- Ba4In2O (P21/m): r²SCAN electrons per atom (filled shells, Ba 5p) 5.9, band centre from the Fermi level (filled shells, Ba 5p) -14.18 eV, electrons per atom (filled shells, In 5s) 1.5, band centre from the Fermi level (filled shells, In 5s) -4.92 eV, electrons per atom (filled shells, In 5p) 3.0, band centre from the Fermi level (filled shells, In 5p) -0.81 eV
- AuSbSe (Pc, #7): r²SCAN+rVV10 electron effective mass 0.40 electron masses